DFT results

With SevenNet-0 (machine-learned potential), we obtain for the (11-20) surface of PbSnTe2 in R-3m (6.7 Å film) a surface energy of 0.30 J/m^2.
Calculations on BiInAg$_{9}$Au in #38 with PET-MAD-S 1.6 (machine-learned potential) (remark: doubtful: the cell and its end members may not have kept one structure) yield a mixing energy relative to AuAg$_{9}$In$_{2}$ and AuAg$_{9}$Bi$_{2}$ in the Cmmm structure of 2.350 meV/atom.
With DFT (PBE), we obtain for Cl substituting for Se in SnSe2 in I-42d (1 in 20) a lattice parameter a of 6.342 Å, a lattice parameter c of 10.55 Å, a mean dopant–neighbour distance over the 2 closest atoms of 2.727 Å and an atomic volume change ΔΩ/Ω$_{0}$ of 2.169 %.
With DFT-LDA, we obtain for the (110) face of W$_{6}$C$_{5}$ in #12 (film 8.7 angstroms in thickness) an electronic DOS in a window of about ±0.2 eV centered on the Fermi energy of 0.379 states/eV per atom.
With r²SCAN+D3(BJ), we obtain for a freestanding sheet of ordered W$_{0.25}$Mo$_{0.75}$S$_{2}$ in #8 (2 monolayers) a harmonic average of the effective mass of holes over crystal directions of 1.032 mₑ.
Calculations on ordered Al$_{0.75}$Ga$_{0.25}$N in #221 with WC (remark: doubtful: it includes the strain energy of another functional's geometry) yield a mixing energy relative to AlN and GaN in the Fm$\bar{3}$m structure of 27.68 meV/atom.
Calculations on the (001) surface of Ni3Sn4 in C2/m (10.0 Å film) with SevenNet-0 (machine-learned potential) yield a surface energy of 0.61 J/m^2.
Calculations on Sb$_{2}$STe$_{2}$ in #1 with r²SCAN+rVV10 yield a theoretical energy of the lowest unoccupied state relative to the highest occupied state of 0.196 eV.
Calculations on $\mathrm{Sn_{Ti}}$ in Ti$_{2}$CuS$_{4}$ in #141 (1 in every 8 substituted) with DFT (PBEsol) yield an electronic DOS in a window of about ±0.4 eV centered on the Fermi energy of 0.398 states/eV per atom.
Calculations on the (111) face of PtAg$_{3}$ in #221 (film 9.3 angstroms in thickness) with DFT-LDA (remark: doubtful) yield an electronic DOS in a window of about ±0.2 eV centered on the Fermi energy of 0.371 states/eV per atom.
With DFT-LDA, we obtain for Li$_{2}$SiGeO$_{5}$ in #9 a formation energy per atom of -2.56 eV atom⁻¹.
Experiment gives bulk SnO2 (P42/mnm) a band gap of 3.6 eV (bulk). Calculations on the (100) face of tetragonal rutile SnO$_{2}$ (film 4.8 angstroms in thickness) with HSE06 hybrid DFT yield a theoretical smallest direct gap of 3.455 eV.
Calculations on a freestanding sheet of MoTaTe$_{2}$Se$_{2}$ with r2SCAN meta-GGA yield an enthalpy of mixing from the two-dimensional end members TaMoTe$_{4}$ and TaMoSe$_{4}$ of the same structure type of 5.524 meV/atom.
With DFT (PBEsol), we obtain for $\mathrm{Mg_{Na}}$ in Li$_{2}$NaF$_{3}$ in #11 (1 in every 4 substituted) a lattice parameter a of 5.227 Å, a length of lattice vector b of 3.082 Å, a lattice parameter c of 7.814 Å, a mean dopant–neighbour distance over the 6 closest atoms of 2.006 Å and an atomic volume change ΔΩ/Ω$_{0}$ of 8.666 %.
With PW91, we obtain for Li3Mg5 in Im-3m (remark: doubtful: it includes the strain energy of another functional's geometry) a ΔH$_{mix}$ from the Im$\bar{3}$m end members Li and Mg of -70.56 meV/atom.
With PET-MAD-S 1.6 (machine-learned potential), we obtain for $\mathrm{La_{Ba}}$ (site 2 of 2) in Ba$_{3}$P$_{4}$ in #9 (1 in every 12 substituted) a substitution energy E$_{sub}$ of -0.27 eV.